Calculated properties

HSE06 gives antisite N on the Al sublattice in AlN (charge -2, spin 1, about Cs symmetry, nucleus: Al with 4 N at 1.81 to 1.96 Å, 2.41 Å from the atom with the most spin) (remark: the isotropic part lacks core polarization) a principal ²⁷Al hyperfine value (smallest in size) of -0.86 MHz, a principal ²⁷Al hyperfine value (middle in size) of -5.82 MHz and a principal ²⁷Al hyperfine value (largest in size) of -5.84 MHz.
HSE06 gives a N–N defect pair (N_O–N_O) in α-Al₂O₃ (charge +1, spin 1/2, about C1 symmetry, nucleus: Al with 5 O at 1.84 to 1.99 Å and 1 N at 1.93 Å, 1.93 Å from the atom with the most spin) (remark: the isotropic part lacks core polarization) a principal ²⁷Al hyperfine value (smallest in size) of -10.4 MHz, a principal ²⁷Al hyperfine value (middle in size) of -14.5 MHz and a principal ²⁷Al hyperfine value (largest in size) of -15.1 MHz.